Computed values

According to DFT (r2SCAN), a (100) slab of trirutile-type NiTa2O6 (thickness t = 4.7 Å) has a magnetization M of 0.22 Bohr magnetons per atom. At the hybrid DFT (HSE06) level, a (11-20) slab of ZrMo2SiC4 in P3m1, trigonal (thickness t = 5.1 Å) shows a theoretical Eg of 0.00 eV. According to hybrid DFT (HSE06), the (110) surface of Pt4Ni5 in C2/m (6.7 Å film) (remark: doubtful: it includes the strain energy of another functional's geometry) has a γ_surf of 1.73 J/m2. At the DFT-LDA level, a neutral In-on-Mg antisite in Mg2In3 in R-3m (35-atom cell) shows a D(E) averaged from about 0.4 eV below to about 0.4 eV above EF of 0.386 states/eV per atom.